Computed values

We ran HSE06 on r2SCAN geometries on a Zn atom (bonded to 4 O; 3.11 Å from the defect) at an O vacancy holding two H (charge +2; as one H on metal and a hydroxyl; the missing O was bonded to 2 In and 2 Zn; nearest metals Zn at 1.7 Å, Zn at 1.9 Å, In at 2.9 Å, In at 3.4 Å and Ga at 3.5 Å) in amorphous phase of InGaZnO<sub>4</sub> (270 K/ps quench) (remark: such values missed their lab check; a learned potential made the glass; includes a lasting rearrangement of the glass) and found that its C_Q(⁶⁷Zn) is 32.7 MHz.

When a Zn atom (bonded to 4 O; 2.81 Å from the defect) at an O vacancy (charge +2; the missing O was bonded to 3 In and 1 Zn; nearest metals In at 2.0 Å, In at 2.2 Å, In at 2.6 Å, Zn at 2.8 Å and Zn at 2.9 Å) in amorphous indium zinc oxide with an atomic In:Zn ratio of 1:3 is calculated with DFT (r2SCAN) (remark: such values missed their lab check; a learned potential made the glass; includes a lasting rearrangement of the glass), the C_Q(⁶⁷Zn) is 12.9 MHz and the asymmetry parameter η of the electric field gradient tensor is 0.80.